DFT results

GW (G0W0@r2SCAN) run on CsLaCdSe3 (No. 63) finished: calculated energy gap = 3.46 eV
PBE run on L12 NbZn3(110) surface finished: surface energy σ = 2.02 J/m2
r2SCAN run on Mg3TeO6(0001) surface (No. 146) finished: surface energy σ = 1.05 J/m2
r2SCAN run on Nb4CuSn2Si (No. 140) finished: net magnetic moment μ = 0.00 μ_B/atom